{"formula": "bare W(110)", "case": "reaction Hf(NMe2)4 → Hf(NMe2)3* + NMe2* (Hf(NMe2)4 = tetrakis(dimethylamido)hafnium) at a full inhibitor layer of trichloro(propyl)silane (bound by Si(nPr)Cl3 → SiC3H7* + 3 Cl*; 1.3 per nm²), 1.48 nm² cell, gas at 10 Pa", "xc": "transition-state theory on rev-vdW-DF2//r²SCAN+rVV10", "remark": "not checked against measurements; from a constrained structure, not a true saddle; the inhibitors move aside, over an unknown barrier; with estimated vibrations", "Arrhenius E_a of the reaction from the adsorbed state at 250 °C [eV]": 0.38, "log10 of the surface reaction rate constant relative to the adsorbed state, k in s⁻¹, T = 250 °C": 9.2, "log10 k_r (reverse reaction, k_r in s⁻¹) at 250 °C": 4.0, "log10(forward TOF / s⁻¹) at 250 °C, without the back reaction": 1.5}
{"formula": "coherent rutile TiO₂/HfO₂ multilayer with periodic (001) stacking", "case": "(m, n) = (2, 2) cation layers, stress σ = 0, SG I-4, ideal rutile basis, a ≤ b", "xc": "PBEsol", "remark": "not checked against measurements; functionals give different space groups", "cell length a [Å]": 4.717, "cell parameter along the b axis [Å]": 4.717, "unit-cell dimension c [Å]": 3.080, "cell volume divided by the number of formula units [Å^3]": 34.27}
{"formula": "Hf₀.₅Zr₀.₅O₂:Ti (Pca2₁, Ti on 6.25% of cation sites)", "case": "on a (111) polar-phase template at +3% epitaxial strain, in its own energetically favored orientation, one Hf₁₅Zr₁₅Ti₂O₆₄ quasirandom configuration", "xc": "r²SCAN+rVV10", "CN_eff(Ti)": 5.5, "average bond length l_av of Ti [Å]": 1.975, "CN_eff(Hf)": 6.3, "average bond length l_av of Hf [Å]": 2.125, "CN_eff(Zr)": 6.4, "average bond length l_av of Zr [Å]": 2.145}
{"formula": "wz-Zn₀.₆₇Mg₀.₃₃O with 2.08% of the O sites vacant and no compensating defects", "case": "zero stress, single Zn₃₂Mg₁₆O₄₇ SQS, homogeneous polarization switching via the nonpolar h-BN-like phase", "xc": "r²SCAN+rVV10", "volume per cation at the transition state [Å^3]": 22.35, "c/a ratio in the transition-state geometry": 1.326, "computed VBM–CBM gap (at the transition state) [eV]": 1.7}
{"formula": "Sr:HfO₂ in the antipolar Pbca phase, 3.12 cation% Sr, with compensating V_O on 1.56% of O sites", "case": "on a (111) polar-phase template at +2% epitaxial strain, in its own energetically favored orientation, one Hf₃₁SrO₆₃ quasirandom configuration", "xc": "LDA", "remark": "not checked against measurements", "computed VBM–CBM gap (counting any defect levels) [eV]": 4.1}
{"formula": "(001)-oriented polar orthorhombic ZrO₂ (space group Pca2_1) between short-circuited (0001)-oriented titanium electrodes", "case": "single-domain film of 8 cation planes, atomically sharp contacts to hcp titanium strained to match it, polarization with respect to the cubic fluorite phase", "xc": "r²SCAN+rVV10", "remark": "this method missed its lab check; includes any change in the interface's bonding", "electron barrier change ΔΦ_n upon polarization switching (away from the electrode minus toward it) [eV]": 0.08, "n-type SBH difference between polarization states (away from minus toward the electrode, scaled to large film thickness) [eV]": 0.09, "λ_eff of the electrode/film interface [Å]": 0.007}
{"formula": "clean Cu(111) surface", "case": "methanesulfonic acid adsorbed, A = 0.88 nm² per cell", "xc": "transition-state theory on rev-vdW-DF2//r²SCAN+rVV10", "remark": "this method missed its lab check on desorption", "Arrhenius E_a for molecular desorption at 250 °C [eV]": 0.43, "lg(k_des/s⁻¹), molecular desorption, T = 150 °C": 11.4, "lg(k_des/s⁻¹), molecular desorption, T = 250 °C": 12.4, "lg(k_des/s⁻¹), molecular desorption, T = 350 °C": 13.1}
{"formula": "In-Ga-O in the amorphous phase (In:Ga at. ratio 2:1)", "case": "In atom (neighbours O at 2.09, 2.13, 2.15 and 2.15 Å; H at 1.83 Å; nearest metal Ga at 3.25 Å; 1.83 Å from the defect) at an O vacancy holding one H (charge +1; as H on metal; the missing O was bonded to 2 In and 1 Ga; nearest metals Ga at 1.9 Å, In at 2.0 Å, In at 2.1 Å, Ga at 3.4 Å and In at 3.6 Å)", "xc": "LAK ΔSCF on r²SCAN geometries", "remark": "not checked against measurements; a learned potential made the glass; without the cell's charged background, about 0.2 eV higher per unit of positive charge", "XPS chemical shift ΔE_b of the In 3d level relative to its mean in the defect-free film [eV]": 0.07}
{"formula": "isolated Ar atom on a freestanding graphene monolayer with a single C vacancy defect", "case": "physisorbed configuration", "xc": "rev-vdW-DF2 on r²SCAN+rVV10 geometries", "net spin magnetisation [Bohr magnetons]": 1.87}
{"formula": "gas-phase dissociation TiF2(NMe2)⁻ → TiF(NMe2)⁻ + F", "xc": "ωB97M-V//ωB97X-D3(BJ)", "remark": "not checked against measurements; a ground state's spin is unsure", "dissociation energy (T = 0 K) [eV]": 6.40}
{"formula": "H-passivated Si(111) (one H per top-layer Si)", "case": "recoil ejection of SiH from the surface, kick 25° from the outward normal at a random open azimuth to the group SiH as a whole, which has 3 Si-Si bonds to the surface and whose Si lies 1.50 Å below the highest atom, 1.15 nm² cell at 0 K", "xc": "HSE06 on r²SCAN geometries", "remark": "the same calculation in r2SCAN missed its lab check on differences between elements' cohesive energies", "unrelaxed binding energy of SiH (cost of removal as a neutral unit, all atoms fixed) [eV]": 7.10}
{"formula": "initially clean β-Si₃N₄(10-10) surface after adsorption of 2.3 HCl molecules per nm²", "case": "surface area of 1.32 nm² per cell", "xc": "r²SCAN+rVV10", "remark": "a rebuilt layer, which a real surface needn't reach; from a provisional projection", "initial-state average ICOHP of the back bonds to Si left unbroken, for surface N that gains 1 added H neighbors [eV]": -10.63, "post-modification mean ICOHP of surviving back bonds to Si at surface N bonded to 1 added H [eV]": -8.63}
{"formula": "gaseous NbF5", "case": "name: niobium pentafluoride", "xc": "ωB97M-V//ωB97X-D3(BJ)", "remark": "not checked against measurements", "IP_vert [eV]": 15.08, "adiabatic ionisation energy [eV]": 13.22, "electron affinity at the fixed neutral geometry [eV]": 1.21, "adiabatic electron affinity [eV]": 1.96, "vertical electron detachment energy of the anion [eV]": 2.66}
{"formula": "2H-molybdenum(IV) telluride", "sg": "P6₃/mmc", "case": "B interstitial defect (Bᵢ)", "xc": "HSE06", "remark": "a lower state may be missing; this method missed its lab check", "maximum stable charge state, q_max [e]": 1, "lower limit of the stable charge states [e]": -1}
{"formula": "reaction Co(tmeda)Cl2(g) + 3 SiH4(g) → CoSi2(s) + tmeda(g) + SiCl2(g) + 6 H2(g)", "case": "tmeda: tetramethylethylenediamine", "xc": "ωB97M-V with measured sublimation enthalpies and rev-vdW-DF2's formation energy of the solid", "remark": "this method missed its lab check", "reaction enthalpy ΔH at T = 298 K [eV]": -0.53}
{"formula": "Ir(111) with one fcc-bound O atom per four top-layer Ir atoms (2×2 periodicity)", "case": "Cl atom (bonded to B, and to Ir of the surface; one of 2 alike) of intact adsorbed BCl3, surface coverage 0.98 nm⁻²", "xc": "r²SCAN ΔSCF on r²SCAN+rVV10 geometries", "remark": "its lab check passed, but had no case like this; partly dissociated, with a bond stretched by over 18%; a bond of the surface opens", "BE(Cl 2p3/2) relative to the Fermi edge with single-line experimental calibration [eV]": 198.07}
{"formula": "4-layer WS₂ with AbA CaC AbA BcB stacking", "case": "sites labeled bottom to top, uppercase for anions and lowercase for cations", "xc": "optB86b-vdW", "remark": "not checked against measurements", "energy of the valence band top measured from the vacuum level above [eV]": -5.419, "conduction-band minimum (CBM) measured from the upper-surface vacuum level [eV]": -4.266}
{"formula": "bare TiN(100)", "case": "surface Ti atom (bonded to 5 N, and to N of the adsorbate; level with the adsorbate-free surface's top heavy atom; one of 2 alike) beside the adsorbed product of the step HfCp(NMe2)3 → Hf(C5H5)(NMe2)2* + NMe2*, coverage 0.86 per nm²", "xc": "PBEsol ΔSCF on r²SCAN+rVV10 geometries", "remark": "its lab check passed, but had no case like this; the program warned about the relaxation's electronic state; its calibration, in a metal, may not carry over; the product may have lower forms", "BE(Ti 2p3/2) relative to the Fermi edge with single-line experimental calibration [eV]": 454.73}
{"formula": "aluminium antimonide", "sg": "F-43m", "case": "1/2[1-10](111) slip, shuffle set, free-electron concentration of 10×10²⁰ cm⁻³", "xc": "PBEsol on r²SCAN geometries", "remark": "not checked against measurements", "unstable SFE with both in-plane and out-of-plane relaxation [mJ/m²]": 477}
{"formula": "P–O bond cleavage in PH(O)(OCH₂CH₃)-OCH₂CH₃ via acid hydrolysis with H₃O⁺ in water", "case": "associative pathway, 3 additional explicit waters, etchant concentration 1 mol/L", "xc": "DLPNO-CCSD(T)/CBS//B3LYP-D4 plus ωB97M-V/SMD solvation", "remark": "this method missed its lab check; in ωB97M-V/SMD it lies below a neighboring minimum, so is no barrier from that side; probably too high, as the hydronium must stay beside the bond", "Gibbs energy of the third activated complex (breaking of the P-O bond and transfer of H) minus that of the separated reactants at 25 °C [kJ mol⁻¹]": 100.7}
{"formula": "bulk tetragonal (P42/nmc) Hf0.5Zr0.5O2", "case": "ordered alloy, clamped to the polar phase's lattice in its (100) plane, pseudocubic indices, fourfold axis in the plane along the polar phase's long axis", "xc": "RPBE on r²SCAN+rVV10 geometries", "remark": "not checked against measurements", "energy relative to the polar phase at that lattice [meV per formula unit]": 64}
{"formula": "TiO₂:Y,Li (rutile, 2 Y_Ti + 2 Li_i in 8 f.u.)", "case": "lowest arrangement found, stress-free, space group Ima2, the ideal rutile cell's axes a ≤ b", "xc": "PBEsol", "remark": "not checked against measurements; functionals disagree on how polar it is; undoped rutile TiO2 comes out much too soft; includes local shifts around the defects", "average polar displacement of Ti along a [Å]": 0.000, "mean Ti polar displacement ⟨u_b⟩ [Å]": 0.000, "average polar shift of Ti in the c direction [Å]": 0.105}
{"formula": "tantalum heminitride", "sg": "P-3m1", "case": "randomly located nitrogen vacancy defects (V_N), concentration 36% on the nitrogen sublattice, 12.1 per 100 sites overall", "xc": "PBEsol", "remark": "a cell changed shape, which a film might not allow", "r.m.s. atomic displacement √⟨u²⟩ relative to the lattice sites [Å]": 0.22, "largest principal strain against the perfect crystal at equal volume (in any cell, uncertain by up to 2 points) [%]": 7.7}
{"formula": "vitreous CaMgSi₂O₆", "case": "reaction Ca-O + H2O → Ca-OH + H-O of one molecule with one Ca-O bond, at one 2.24 Å bond picked for a low transition state, with the attacked Ca bonded to 5 O, and the leaving O to 1 Si, 1 Mg and 1 Ca at angles of 99° and 107° to the bond", "xc": "rev-vdW-DF2 on r²SCAN+rVV10 geometries", "remark": "the same calculation in r2SCAN+rVV10 missed its lab check on reaction energies; a learned potential made the glass; other bonds change too; the search is unsure in glasses with a metal; the attacked bond doesn't fully break", "overall reaction energy from the free gas molecule and guest-free glass to the product (negative if downhill) [eV]": -0.76}